Computed values

r2SCAN predicts that tetragonal manganese molybdate (space group P4/nbm, No. 125) (remark: not the ground state) has a photon energy at which the absorption coefficient reaches 10 μm⁻¹ of 2.271 eV, a reflectance (589 nm) of 23.23 %, a real refractive index (589 nm) of 2.798, an extinction coefficient at 589 nm of 0.392, a real refractive index (193 nm) of 2.152 and an extinction coefficient at 193 nm of 1.292. When MnMoO4 (C2/m) is measured, the refractive index is 2.11 (mean index, strongly birefringent).